DFT results

1. half-Heusler TiIrAs in F-43m, at 2 GPa: DFT (PBEsol) (remark: without LO-TO splitting) highest phonon wavenumber at q = 0 (without LO–TO splitting) 261 cm⁻¹
2. HfCo2Au in P4/mmm: PET-OMat-S (machine-learned potential) (remark: without LO-TO splitting) highest phonon wavenumber at q = 0 (without LO–TO splitting) 235 cm⁻¹
3. Zr2Si in I4/mcm, +1.6% (001) biaxial strain, out-of-plane dimension fixed: r2SCAN meta-GGA (remark: without LO-TO splitting) highest phonon wavenumber at q = 0 (without LO–TO splitting) 321 cm⁻¹
4. IrRhCu2 in P4mm: HSE06 hybrid DFT (remark: without LO-TO splitting) highest phonon wavenumber at q = 0 (without LO–TO splitting) 252 cm⁻¹
5. CaY2Te3 in P-3m1: DFT (PBEsol) (remark: without LO-TO splitting) highest phonon wavenumber at q = 0 (without LO–TO splitting) 186 cm⁻¹
6. B1 ScS, ε_[001] = -2.25%, uniaxial: PET-MAD-S 1.6 (machine-learned potential) (remark: without LO-TO splitting) highest phonon wavenumber at q = 0 (without LO–TO splitting) 373 cm⁻¹
7. ordered Ge0.5Si0.5O2 in P2/c: DFT (PBEsol) (remark: without LO-TO splitting) highest phonon wavenumber at q = 0 (without LO–TO splitting) 845 cm⁻¹
8. PtO2 in R-3m: LDA+U (remark: without LO-TO splitting) highest phonon wavenumber at q = 0 (without LO–TO splitting) 584 cm⁻¹; vs measured: PtO2 (α, P-3m1): highest zone-centre phonon = 560 cm⁻¹ (Eg, highest of Raman-active modes only, Raman scattering)